According to HSE06-D3(BJ)//r2SCAN+rVV10, the reaction [C2H5O]* + Hf(NEtMe)4 → NEtMe* + [C2H5O]Hf(NEtMe)3 (Hf(NEtMe)4 = tetrakis(ethylmethylamido)hafnium) at a full inhibitor layer of ethanol (bound by EtOH + OH* → C2H5O* + H2O; 5.9 per nm²) on amorphous HfO2 with 6.7 OH per nm² (1.19 nm² cell) (remark: not checked against measurements; from a constrained structure, not a true saddle; one patch of a glass that a learned potential made) has a ΔE‡ relative to the separated reactants of 2.10 eV.